Crystal	Symmetry	Case	Method	Remark	Result
amorphous In-Ga-Zn oxide (In:Ga:Zn = 1:4:1)	-	O atom (of a hydroxyl; neighbours Ga at 2.01 Å (which has 5 O), Ga at 2.12 Å (6 O), In at 2.26 Å (5 O); H at 0.989 Å; 0.99 Å from the defect) at interstitial H (charge +1; as a hydroxyl; nearest metals Ga at 2.4 Å, Ga at 2.5 Å, Ga at 2.6 Å, Ga at 2.6 Å and In at 2.7 Å), 1 eV broadening, energy scale calibrated to ZnO's measured peak	LAK with a full core hole on r2SCAN geometries	not checked against measurements; a learned potential made the glass	peak cross-section of the O K-edge absorption (1st of 3 peaks) 1.39 Mb; peak cross-section of the O K-edge absorption (2nd of 3 peaks) 0.85 Mb; peak cross-section of the O K-edge absorption (3rd of 3 peaks) 0.77 Mb
atomic O adsorbed on Ru(10-15) precovered with 1.2 dmbd per nm²	-	1.69 nm² cell, dmbd: 2,3-dimethylbutadiene	rev-vdW-DF2	this method missed its lab check on clean surfaces; the clean surface's cell may differ in width	change in adsorption energy from the clean surface (positive if weaker) -0.09 eV
fluorinated bixbyite In2O3(111), with 3.4 bridging F per nm²	-	recoil ejection of InF from the surface, kick along the outward normal to the group InF as a whole with ligands that it shared with its neighbours, which has 3 In-O, 2 In-F and 2 F-In bonds to the surface and whose In lies 1.50 Å below the highest atom, 1.78 nm² cell at 0 K, one trajectory after a recoil of 12.94 eV, the departing fragment being the kicked atoms with any ligands that hung on them, less any that have broken away	r2SCAN molecular dynamics	-	magnetic moment within the departing fragment's atomic spheres (at 13.62 fs) 0.00 μB; magnetic moment within the departing fragment's atomic spheres (at 25.08 fs) 0.00 μB; magnetic moment within the departing fragment's atomic spheres (at 40.47 fs) 0.00 μB; magnetic moment within the departing fragment's atomic spheres (at 57.73 fs) 0.00 μB; magnetic moment within the departing fragment's atomic spheres (at 80.47 fs) 0.00 μB; magnetic moment within the departing fragment's atomic spheres (at 107.47 fs) 0.00 μB
reaction Rh(CH2CHCH2)3* + H* → Rh(CH2CHCH2)2* + CH3CHCH2* on the Rh(100) surface	-	-	rev-vdW-DF2	the saddle is only one stage's, and another may be higher; the barrier may be far too high, as the path may not begin at the reactant's lowest pose; the path may not begin at the reactant's pose; DFT didn't follow the whole path; the saddle is mainly another motion than the bond's breaking	Rh-C distance in the transition state (breaking bond) 2.22 Å; C-H distance in the transition state (forming bond) 1.26 Å; magnitude of the transition state's imaginary frequency (rigid slab) 131 cm-1; net Bader charge on the adsorbate in the transition state -0.30 e; zero-point correction to the forward barrier 0.03 eV
adlayer of CHC on Al/Cu-terminated θ-CuAl2(101)	-	A = 1.41 nm²	RPBE//rev-vdW-DF2	not checked against measurements	mean formation energy per adsorbate (0.7 per nm², against CH4(g) and H2(g)) 4.15 eV; mean formation energy per adsorbate (2.8 per nm², against CH4(g) and H2(g)) 3.92 eV; mean formation energy per adsorbate (4.3 per nm², against CH4(g) and H2(g)) 3.88 eV
the reaction TaCp(NH)* → TaCpN* + H* on N-terminated ε-TaN(10-11)	-	-	r2SCAN+rVV10//rev-vdW-DF2	the same calculation in rev-vdW-DF2 missed its lab check; the barrier may be too low, as DFT didn't follow the whole path	activation barrier from the adsorbed reactant 0.75 eV
alpha-cristobalite SiO2 (101) surface carrying 4.9 × 10¹⁴ single silanols/cm²	-	band of the bend of OH bonded to Si (mixed with the Si-O stretch of OH bonded to Si; motion of the slab's own bonds; one mode per cell) at the reacting site before the step O-H* + Hf(MeCp)2Me(OMe) → O-Hf(MeCp)2Me* + MeOH, simulation cell of 1.6 nm²	rev-vdW-DF2	such values missed their lab check in r2SCAN+rVV10	harmonic wavenumber 974 cm-1
AlN(10-10) passivated with one NH2 group on every outermost Al and one H atom on every outermost N	-	band of the torsion of NH2 bonded to Al (mixed with the wag of NH2 bonded to Al; rock of NH2 bonded to Al; one mode per cell) at the reacting site before the step N-H* + MoO2Cl2 → N-MoO2Cl* + HCl, simulation cell of 0.9 nm²	rev-vdW-DF2	not checked against measurements; less sure, as it couples to atoms that were held	infrared intensity (per cell, field normal to the surface) 21 km/mol
AlH2(hfac) adsorbed on Al/Cu-terminated η2-CuAl(001) (axes b < c < a)	-	hfac: hexafluoroacetylacetonate	rev-vdW-DF2	this method missed its lab check on binding energies	harmonic free energy of adsorption at 10 Pa (200 °C) -1.87 eV; harmonic free energy of adsorption at 10 Pa (300 °C) -1.55 eV; harmonic free energy of adsorption at 10 Pa (400 °C) -1.24 eV
initially bare GaAs(110), after adsorbing 8.9 HCl per nm²	-	reaction HCl(g) → HCl(surface, split or whole), 1.35 nm² cell	RPBE//r2SCAN+rVV10	r2SCAN+rVV10 missed its lab check on metals; a rebuilt layer, which a real surface needn't reach	mean reaction energy (from zero up to this coverage) -0.45 eV; mean reaction energy (from 6.7 per nm² up to this coverage) -0.22 eV
monoclinic HfO2	-	niobium–nitrogen defect pair (Nb_Hf–N_O), charge -1, spin 1/2, on the O site with 4 Hf at a mean 2.20 Å, about C1 symmetry, nucleus: Nb with 6 O at 2.05 to 2.26 Å and 1 N at 2.12 Å, part of the defect and with the most spin	HSE06	-	net spin on the atom (in its Voronoi cell) 0.760 electrons; net s spin on the atom (in its PAW sphere) 0.005 electrons; net p spin on the atom (in its PAW sphere) 0.007 electrons; net d spin on the atom (in its PAW sphere) 0.741 electrons
decomposition of surface-bound AlH2(CH2CHCH2) to surface-bound AlH2 and CH2CHCH2 on aluminum-terminated Ni2Al3(10-11)	-	-	RPBE//rev-vdW-DF2	this method puts whole depositions too far uphill	reaction energy (each species adsorbed separately) -0.40 eV
originally adsorbate-free β-Si3N4(10-10) with 4.5 × 10¹⁴ N atoms/cm² each replaced by 3 Br	-	cell area 1.32 nm²	r2SCAN+rVV10	a rebuilt layer, which a real surface needn't reach	shift of the vacuum level from the unmodified surface (against the potential deep in the slab) -0.06 eV
Si(111), with one CH3 on each top Si atom	-	N atom (in N2O; bonded to N and O) of reacted N2O (turned into CH3N2O (with CH3 from the slab, on Si)), coverage 0.87 per nm²	HSE06 ΔSCF on r2SCAN+rVV10 geometries	other products may be lower; less sure, as electrons probably drifted into a level that the hole pulls down	core-level N 1s binding energy (from the vacuum level of the adsorbate-free surface, calibrated to one measured line) 405.08 eV
amorphous InGaZnO4 with a surface OH density of 6.9 nm⁻²	-	C atom (in C6H16HfN2; bonded to 2 H, N and C; one of 2 alike) of the adsorbed product of the step O-H* + O-Hf(NEtMe)3* → (O)2Hf(NEtMe)2* + HNEtMe (earlier: Hf(NEtMe)4 binds at O-H and loses NEtMe as HNEtMe), adsorption density 0.86 nm⁻²	HSE06 ΔSCF on r2SCAN+rVV10 geometries	its lab check passed, but had no case like this; one small patch, and a learned potential made the glass; the surface is metastable, as it has a lower form; the product may have lower forms	core-level C 1s binding energy (from the vacuum level of the adsorbate-free surface, calibrated to one measured line) 290.70 eV
4H-SiC	P63mc	C on Si's site next to Cl on C's site, on the hexagonal site of C and the quasi-cubic site of Si, net spin 1 μB at charge 0 and 0 μB at charge -1	HSE06	the same atoms are lower as another defect; depends on the cell's size	mass-weighted displacement ΔQ between the charge states (0/-1) 1.04 amu^½ Å; largest displacement of an atom between the charge states (0/-1) 0.14 Å